Calculated properties

Compound  Symmetry  Theory  Remark  Result  experimental value
NiMnI  No. 164  r2SCAN+rVV10  the magnetic order is undecided  maximum local magnetic moment 4.10 Bohr magnetons; μ_0M_s 0.89 T; Fermi-level spin polarization magnitude 100 %; energetic preference for ferromagnetism over the lowest-lying alternative ordering -0.2 meV per magnetic atom  -
Na2NiInF7  No. 74  r2SCAN  -  maximum local magnetic moment 1.70 Bohr magnetons; μ_0M_s 0.00 T; energetic preference for ferromagnetism over the lowest-lying alternative ordering -23 meV per magnetic atom  saturation moment per atom 0.00245 μB (spontaneous moment, extrapolated to 0 K, magnetisation)
Gd2MgGeO6  No. 14  r2SCAN  -  maximum local magnetic moment 6.86 Bohr magnetons; μ_0M_s 0.00 T; energetic preference for ferromagnetism over the lowest-lying alternative ordering -2 meV per magnetic atom  -
Ti2Nb3Re2Cu  P4/mmm  r2SCAN  -  maximum local magnetic moment 0.21 Bohr magnetons; μ_0M_s 0.07 T; Fermi-level spin polarization magnitude 10 %; energetic preference for ferromagnetism over the lowest-lying alternative ordering 1 meV per magnetic atom  -